Calculated properties

rev-vdW-DF2 run on CH3C(C)C(C)(CH3)O on Ru(0001) finished: shortest adsorbate-to-substrate C–Ru bond distance = 1.96 Å, shortest adsorbate-to-substrate O–Ru bond distance = 2.12 Å, d_max(C-C) within the adsorbate = 1.53 Å, d_C–O of the adsorbed species = 1.49 Å